{"compound": "stannite-type SnHgCu2Se4", "system": "In-on-Sn substitution, 1 out of 5", "method": "N12", "energy of substitution [eV]": -0.02}
{"compound": "Al5Ga3Sr2", "space_group": "C222", "system": "Zn-on-Al substitution (site 2 of 4), 1 out of 15", "method": "MACE-MPA-0 (machine-learned potential)", "energy of substitution [eV]": -0.06}
{"compound": "Cu2SrAsSb", "space_group": "P4/nmm", "system": "(100) face, 8.8 Å thick", "method": "HSEsol", "workfunction [eV]": 4.30}
{"compound": "AuCsTeSe2", "space_group": "C2/c", "system": "(001) face, 14.5 Å thick", "method": "r²SCAN", "calculated Eg^dir [eV]": 1.697}
{"compound": "Al5Ni2RuTi2", "space_group": "P4/mmm", "method": "PBEsol", "C33 [GPa]": 170.8, "C44 [GPa]": 118.9, "isotropic Poisson ratio (VRH)": 0.280, "polycrystalline longitudinal sound velocity [km s⁻¹]": 6.728, "polycrystalline transverse sound velocity [km s⁻¹]": 3.716, "Debye temperature (elastic) [K]": 514.9}
{"compound": "Ti3Te", "space_group": "Pm-3n", "system": "neutral Ti vacancy, 32-atom simulation cell", "method": "PBEsol", "electronic DOS in a window of about ±0.4 eV centered on the Fermi energy [states/eV per atom]": 1.288}
{"compound": "MnGdSi", "space_group": "P4/nmm", "system": "Ge-on-Si substitution, 1 out of 8", "method": "PBEsol", "energy of substitution [eV]": 0.16}
{"compound": "Bi2SrO6", "space_group": "P-31m", "system": "Hf-on-Bi substitution, 1 out of 6", "method": "AM05", "energy of substitution [eV]": -5.71}
{"compound": "CrZrGe", "space_group": "P31m", "system": "neutral Zr on the Cr site, 27 atoms per supercell, pure elements as reference", "method": "r²SCAN+rVV10", "formation enthalpy [eV]": -0.12}
{"compound": "YMn3Al2Ga2O12", "space_group": "C2/m", "method": "r²SCAN", "remark": "not the ground state", "volume per atom [Å3/atom]": 9.6}
{"compound": "Au3BaGe", "space_group": "C2/m", "system": "As-on-Ge substitution, 1 out of 6", "method": "PBEsol", "electronic DOS in a window of about ±0.4 eV centered on the Fermi energy [states/eV per atom]": 0.380}
{"compound": "SnIn2GeTe4", "space_group": "P2/m", "method": "rev-vdW-DF2", "bulk modulus [GPa]": 41}